Task: estimate the HSE06 on r2SCAN geometries result for an O atom (neighbours Ga at 1.85 Å (which has 4 O), Zn at 1.92 Å (4 O), In at 2.09 Å (4 O); 2.61 Å from the defect) at an O vacancy (charge +1; the missing O was bonded to 2 In and 2 Zn; nearest metals Zn at 1.9 Å, In at 2.2 Å, In at 2.3 Å, Zn at 2.5 Å and Zn at 3.2 Å) in amorphous InGaZnO4 cooled from the melt at 270 K/ps (remark: not checked against measurements; a learned potential made the glass; this form is never the stable one in HSE06).
Answer: oxygen-17 isotropic hyperfine coupling (HFC) -90.0 MHz, oxygen-17 principal hyperfine parameter A of smallest magnitude -82.0 MHz, principal ¹⁷O HFCC (middle in magnitude) -83.0 MHz and ¹⁷O hyperfine principal value (largest in magnitude) -105 MHz